Zr2WO4(PO4)2 (Pbcn), C on O's site, site 8d at 0.07 0.35 0.87 by r2SCAN with HSE06 band edges → number of unpaired electrons in the +4 charge state 0.00, number of unpaired electrons in the +3 charge state 1, number of unpaired electrons in the +2 charge state 0.00, number of unpaired electrons in the +1 charge state 1, number of unpaired electrons in the 0 charge state 2, number of unpaired electrons in the -1 charge state 1
Ca3BN3 (P4/mmm), Li incorporated on the Ca sublattice, site multiplicity 2, Wyckoff letter h, frac. coords 0.5 0.5 0.28 by DD-RSH-CAM (remark: further charges may be stable) → (0/-1) CTL above the VBM 0.50 eV, (0/-1) CTL below the CBM 1.26 eV
tungsten digermanide (I4/mmm), (101)-oriented surface, Ge termination above W by r²SCAN → surface energy per unit area 1.52 J m-2
SrLaMgTaO6 (Pc), Li incorporated on the Mg sublattice by r2SCAN with HSE06 band edges (remark: further charges may be stable) → (+2/0) CTL above the VBM 0.87 eV, (+2/0) CTL below the CBM 4.93 eV, (0/-1) CTL above the VBM 0.97 eV, (0/-1) CTL below the CBM 4.83 eV
CdGaSbS (R3m), (11-20)-oriented surface, CdGaSbS termination above CdGaSbS, from the bulk band edges by r2SCAN+rVV10 → electron affinity 4.34 eV
ordered Cd0.5Zn0.5Te (P-4m2), Li incorporated on the Zn sublattice, in the growth environment that most promotes this defect by r2SCAN+rVV10 with HSE06 band edges → E_form at the VBM (q = 0) 0.80 eV, E_form at the VBM (q = -1) 0.86 eV
Eu2Co12P7 (europium cobalt phosphide) (P-6), (11-20)-oriented surface, CoP termination above P by r²SCAN → work function φ 4.59 eV
monoclinic hafnium(IV) oxide, Y-S pair (Y_Hf–S_O) by HSE (remark: a level of S_O–Y_Hf may be missing) → total magnetic moment in charge state +3 0 Bohr magnetons, total magnetic moment in charge state +1 0 Bohr magnetons, total magnetic moment in charge state -1 0 Bohr magnetons
ordered Hf0.5Zr0.5O2 (Pc), Sr-Mg pair (Sr_Hf–Mg_Hf), ordered arrangement of the alloy atoms by HSE (remark: the host may rearrange around Mg_Hf(0)) → E_bind (neutral defects, energy cost of separating the pair) 1.35 eV
Se0.875Fe0.125O2 (P42/mbc), random alloy by r2SCAN+rVV10 (remark: The cell didn't keep the structure that is given, since its atoms moved up to 1.5 Å from their sites and it was strained by 6%, so its values are those of a distorted form) → atomic volume 14.4 Å³/atom
L12 MnNi3 (Pm-3m), (100)-oriented surface, MnNi termination above 2 Ni and, on the other side, 2 Ni termination above MnNi by r²SCAN → mean surface energy γ 2.48 J m-2, mean direction-averaged surface stress (tensile positive) 1.5 N/m
Rb2LiLa(BO3)2 (P2_1/c), (10-2)-oriented surface, Li termination above O, from the bulk band edges by r²SCAN → electron affinity 0.05 eV
SrCa2SnTe4 (strontium calcium tin telluride) (P2/m), (10-1)-oriented surface, SrCaTe2 termination above CaSnTe2, from the bulk band edges by HSE → electron affinity 2.07 eV
BiIn3S4 (bismuth indium sulfide) (Cc), Bi antisite on the In site, site 4a: 0.03 0.39 0.78 by r2SCAN+rVV10 with HSE06 band edges (remark: further charges may be stable; From another starting structure this defect rearranged the whole cell, so a lower form exists, its energies are upper limits, and its levels may be wrong) → ZPL energy for hole capture by the 0 charge state 0.73 eV, Franck-Condon shift d_FC for capture of a hole by a center of charge 0 0.34 eV, mean phonon energy E_ph for capture of a hole by the 0 charge state 16 meV, lower bound on the HR factor for hole capture at charge 0 20.7, classical hole capture barrier (q = 0) 0.11 eV, luminescence peak if a centre of charge 0 captures a hole radiatively 0.39 eV
SrAgSF (P4/nmm), F monovacancy by r2SCAN with HSE06 band edges (remark: The perfect crystal gains by a distortion that a defect or a carrier set off in another calculation, so it is probably unstable at 0 K, and these numbers are for the undistorted form) → (+1/0) CTL above the VBM 2.30 eV, (+1/0) CTL below the CBM 0.01 eV
In2GaAs3 (indium gallium arsenide) (I-4m2), (001)-oriented surface, a half-occupied layer of Ga termination above As, from the bulk band edges by r2SCAN+rVV10 → IP 4.95 eV